Calculated properties

Q: What does hybrid DFT (HSE06) give for Hf2Cr3Mn (No. 166)?
A: The volume is 14.2 Å³/atom.